At the r2SCAN+rVV10 level, K3LiNp2Te6 (potassium lithium neptunium telluride) (space group C2/m, no. 12) shows a ΔE_f of -1.23 eV per atom.

According to r²SCAN, intermetallic Eu2Au2Sn5 (space group P2_1/m, no. 11) has a ΔE_f of -0.54 eV per atom.

According to r2SCAN+rVV10, Ce2GeAt2 (space group P-3m1) has a ΔE_f of -1.22 eV per atom.

At the r²SCAN level, Rb3La2NdO6 (space group C2/m) shows a ΔE_f of -2.81 eV per atom.

At the r2SCAN+rVV10 level, GeLa8Se7 (space group Fm-3m, no. 225) shows a ΔE_f of -2.15 eV per atom.

According to r²SCAN, intermetallic SrZnGa (space group C2/m, no. 12) has a ΔE_f of -0.42 eV per atom.

According to r²SCAN, Ag3Au4Ga (space group Immm) has a ΔE_f of -0.04 eV per atom.

According to r2SCAN+rVV10, InLa4NSb (space group Cmcm, no. 63) has a ΔE_f of -1.09 eV per atom.

According to r2SCAN+rVV10, RbTa2Se4 (space group C2/m) has a ΔE_f of -1.05 eV per atom.

At the r2SCAN+rVV10 level, LaGaBiSb (lanthanum gallium bismuth antimonide) (space group C222_1, no. 20) shows a ΔE_f of -0.77 eV per atom.

According to r²SCAN, YNb4S8 (yttrium niobium sulfide) (space group P6_3/mmc, no. 194) has a ΔE_f of -1.56 eV per atom.

At the r²SCAN level, intermetallic Nb5MnRu6 (space group Immm, no. 71) shows a ΔE_f of -0.29 eV per atom.

According to r²SCAN, intermetallic AgGaSn (space group P4/nmm, no. 129) has a ΔE_f of 0.13 eV per atom.

According to r²SCAN, CaYNi (space group C2/m) has a ΔE_f of -0.16 eV per atom.

At the r²SCAN level, Ni3VTe4 (nickel vanadium telluride) (space group P-43m, no. 215) shows a ΔE_f of -0.26 eV per atom.

According to r²SCAN, YbPdAs (ytterbium palladium arsenide) (space group P-62m, no. 189) has a ΔE_f of -1.15 eV per atom.

At the r2SCAN+rVV10 level, C6H16FeN2O6P2 (space group P-1, no. 2) shows a ΔE_f of -0.39 eV per atom.

According to r2SCAN+rVV10, Br5I2Rb2 (space group P1, no. 1) has a ΔE_f of -0.94 eV per atom.

According to r²SCAN, KLiCdS2 (potassium lithium cadmium sulfide) (space group P3m1, no. 156) has a ΔE_f of -1.23 eV per atom.

At the r²SCAN level, Hf3Ni4As4 (space group I-42m) shows a ΔE_f of -0.76 eV per atom.

At the r2SCAN+rVV10 level, Cs3Ce2PuTe6 (cesium cerium plutonium telluride) (space group C2/m, no. 12) shows a ΔE_f of -1.61 eV per atom.

According to r²SCAN, BaPdO3 (barium palladium oxide) (space group C2/m, no. 12) has a ΔE_f of -1.64 eV per atom.

According to r²SCAN, La2PuTaN5 (space group Cmc21) has a ΔE_f of -1.53 eV per atom.

At the r²SCAN level, K2Ni3Se4 (space group Fddd) shows a ΔE_f of -0.75 eV per atom.